## reduced-density amorphous InGaZnO₄ (ρ = 5.24 g cm⁻³), O atom (bonded to 1 In, 1 Ga and 1 Zn; 2.68 Å from the defect) at an O vacancy holding two H (charge 0; as two H on metals; the missing O was bonded to 2 Ga and 2 Zn; nearest metals Ga at 1.8 Å, Zn at 2.1 Å, Ga at 2.7 Å, Zn at 2.7 Å and Zn at 3.6 Å)
LAK on r2SCAN geometries results
remark: such values missed their lab check; a learned potential made the glass; includes a lasting rearrangement of the glass
¹⁷O C_Q: 5.01 MHz